First-principles data

Task: estimate the GGA-PBEsol result for MgCdZn4O6 (Cm).
Answer: electron band mass 0.15 mₑ

Task: estimate the r²SCAN+D3(BJ)-ATM result for ZrSnHf2Si4O16 (Immm) (-3.6% biaxial strain in the (001) plane, other dimensions held).
Answer: electron band mass 0.80 mₑ